Computed values

GGA-PBEsol gives WMoRuNi (space group Pmm2) a density of states within about 0.2 eV of the Fermi energy of 0.942 states/eV per atom, an average electron speed at the Fermi level of 3.490 10⁵ m/s, a G_Hill of 110.0 GPa, a Hill Young's modulus EH of 293.4 GPa, a Hill-averaged Poisson ratio of 0.334 and a speed of sound (longitudinal, polycrystalline) of 5.759 km/s.
r²SCAN+D3(BJ) gives NbPt₄Se₈Te₂ (space group P3m1) (+2.4% biaxial strain in the (0001) plane, other dimensions held) a mean nearest-neighbour (NN) spacing of 2.583 Å, a shortest Nb–X distance (X in the first shell) of 2.653 Å and a largest Nb–ligand distance in the first coordination shell of 2.845 Å.
HSE predicts that SrRu₂Ga₅ (space group Immm) has an average volume per atom of 18.7 Å³/atom.
HSE06+D3 predicts that ZrP₂O₆H₂ (space group P3̄m1) (+1.6% biaxial strain in the (0001) plane) has a me* of 0.94 m0.